| crystal | symmetry | theory | incompressibility [GPa] |
|---|---|---|---|
| Au1 Ba2 O4 Sc1 | P4/mmm | PBEsol | 97 |
| Pt7 Zn1 | Fm-3m | PBEsol | 269 |
| ordered K0.25Na0.25Li0.5BeSb0.75P0.25 | Cm | r2SCAN | 40 |
| Sr2Sc | R-3m | PBEsol | 18 |
| RbK3Ag4Se4 | I4mm | PBEsol | 29 |
| As2 O2 S3 Sr2 | C2/m | PBEsol | 46 |
| Ag2 Ba1 Ga1 | R-3m | SevenNet-l3i5 (machine-learned potential) | 46 |
| Cd2HgZnTe4 | Amm2 | PET-OMAD-S (machine-learned potential) | 42 |
| MgZn4Te2Se3 | Cm | PET-OMAD-S (machine-learned potential) | 52 |
| LaTiPt2Al | I-4m2 | MACE-MPA-0 (machine-learned potential) | 108 |
| Ca1 Mg5 Se6 | Cm | PBEsol | 45 |
| F6 Pb1 Ti1 | Fm-3m | vdW-DF-cx | 55 |
| Ru1 Zn2 | P4/mmm | MACE-MPA-0 (machine-learned potential) | 110 |
| ordered MgSb1.25As0.75 | P1 | PET-OMat-S (machine-learned potential) | 34 |
| ordered Cd0.2Hg0.6Zn0.2S | R3m | PET-OMat-S (machine-learned potential) | 53 |
| LaZrAg2Sb2 | P-3m1 | PBEsol | 86 |
| Br2 O2 Pb2 Zn1 | C2/m | BEEF-vdW | 26 |
| ordered Cs0.5Rb0.5ZnP | P-3m1 | PBEsol | 40 |
| Co1 Fe1 In1 Ti1 | F-43m | PET-OMAD-S (machine-learned potential) | 183 |
| Hg3ZnSTe3 | R3m | PBEsol | 46 |
| Hf2 N1 | R-3m | PET-OMAD-S (machine-learned potential) | 176 |
| Ag1 Al1 Ga2 La1 | I-4m2 | r2SCAN | 84 |
| Sr2Si3Al | P-6m2 | MACE-MPA-0 (machine-learned potential) | 54 |
| In1 S1 Se2 Y1 | Cc | PBEsol | 61 |
| Al1 C1 In1 Ti2 | P4/mmm | PET-OMAD-S (machine-learned potential) | 140 |
| Au1 Pt1 W1 | P4/nmm | MACE-MPA-0 (machine-learned potential) | 199 |
| Cr2 In1 | I4/mmm | PBEsol | 176 |
| C1 Ge3 | R3m | LDA | 98 |
| Hg2Zn3S2Te3 | Imm2 | PET-MAD-S 1.6 (machine-learned potential) | 52 |
| Mo1 Ni1 | P4/mmm | HSE06 | 263 |
| B8 Ca1 Nb2 Zr1 | Immm | PET-OMat-S (machine-learned potential) | 219 |
| H1 Sb1 Sr1 | R3m | PET-OMat-S (machine-learned potential) | 27 |